{"compound": "YTeI", "space_group": "C2/m, No. 12", "system": "gap: HSE06, wavelength: 589, thickness: 500", "method": "r²SCAN+D4 with independent particles and HSE06's gap, at 589 nm", "refractive index at 589 nm": 2.82, "birefringence at 589 nm": 0.486}
{"compound": "HfTi₂N₃Br₃", "space_group": "Pmmn, No. 59", "system": "gap: HSE06, wavelength: 589, thickness: 500", "method": "PBE with independent particles and HSE06's gap, at 589 nm", "refractive index at 589 nm": 2.68, "birefringence at 589 nm": 0.549}